crystal & space group & case & theory & result \\
\hline
tetragonal Mg$_4$Bi$_2$N & I4/mmm, #139 & - & r2SCAN meta-GGA & a 4.350 angstrom; c 14.97 angstrom; density 6.202 g/cm^3; mean nearest-neighbour (NN) spacing 2.397 angstrom; shortest interatomic distance d$_{min}$ 2.129 angstrom \\
orthorhombic pentatantalum trisilicide & Fmmm, #69 & Cd at the Ta position (Cd$_\text{Ta}$) (4-fold site), 1 in every 20 substituted & MS0 & density of states N(E) averaged over approximately E$_F$ ± 0.4 eV 0.370 states/eV per atom \\
monoclinic Ca$_2$Co$_3$O$_8$ & C2/m, #12 & F at the O position (F$_\text{O}$) (site 1 of 3), 1 in every 16 substituted & DFT (PBEsol) & density of states N(E) averaged over approximately E$_F$ ± 0.4 eV 0.494 states/eV per atom; spin polarization near E$_F$ -53.61 %; total magnetic moment per cell 4.999 μ_B; maximum local spin moment 0.682 μ_B \\
Co2AgAl4 & R-3m & neutral Ag-on-Co antisite, 28-atom cell, from the pure elements & PET-OMat-S (machine-learned potential) & formation energy 1.0 eV \\